DFT results

Calculations on Ge4Te3SSe4 (P1) with rev-vdW-DF2 yield a mean interatomic distance between tellurium and its 2 nearest neighbouring atoms of 2.620 Å.

Calculations on CsTiTe2 (C2/c) with HSE yield a mean interatomic distance between tellurium and its 2 nearest neighbouring atoms of 2.667 Å.

With HSE06+D3, we obtain for Sb2SnTe4Se (P1) a mean interatomic distance between tellurium and its 2 nearest neighbouring atoms of 2.797 Å.

Calculations on Ba4Cu4TeSSe4 (P-1) with HSE yield a mean interatomic distance between tellurium and its 2 nearest neighbouring atoms of 2.658 Å.

With GGA-PBEsol, we obtain for BaAg2SnTeS2Se (P1) a mean interatomic distance between tellurium and its 2 nearest neighbouring atoms of 2.720 Å.

With HSE, we obtain for Cs2AuCuTeSe (P1) (remark: doubtful: two programs disagree under PBEsol) a mean interatomic distance between tellurium and its 2 nearest neighbouring atoms of 2.537 Å.

With HSE, we obtain for Cs4Au2Cu2TeSe2S (P1) (remark: doubtful: two programs disagree under PBEsol) a mean interatomic distance between tellurium and its 2 nearest neighbouring atoms of 2.535 Å.

With HSE, we obtain for CaIn2Te2S2 (C2) a mean interatomic distance between tellurium and its 2 nearest neighbouring atoms of 2.795 Å and a mean interatomic distance between sulfur and its 2 nearest neighbouring atoms of 2.493 Å.

Calculations on K4Pt2TeSe3 (Cm) with HSE yield a mean interatomic distance between tellurium and its 2 nearest neighbouring atoms of 2.613 Å and a mean interatomic distance between selenium and its 2 nearest neighbouring atoms of 2.493 Å.

Calculations on CaIn2Te3S (C2) with HSE yield a mean interatomic distance between tellurium and its 2 nearest neighbouring atoms of 2.801 Å and a mean interatomic distance between sulfur and its 2 nearest neighbouring atoms of 2.489 Å.